Computed values

SnCd2Cs2Te4 (C2/m)
functional: r²SCAN
conduction-band effective mass: 0.34 mₑ

Cd3AsBr2Cl (Pm)
functional: PBEsol
S-wave velocity of the polycrystalline material: 1.194 km s⁻¹
Debye temperature (elastic): 123.3 K